First-principles data

Pr$_2$Pd$_2$Cd (space group No. 127) / r2SCAN (remark: 4f moments left out) / magnetization M: 0.00 μB/atom
Zn$_2$As$_2$O$_7$ (space group No. 12) / r2SCAN+rVV10 / bulk modulus B$_0$: 128 GPa
GeTe$_2$ (space group No. 164) / r2SCAN+rVV10 / G: 8 GPa / Young's modulus of elasticity: 24 GPa
C15 YIr$_2$ (space group No. 227) / r2SCAN+rVV10 / magnetization M: 0.00 μB/atom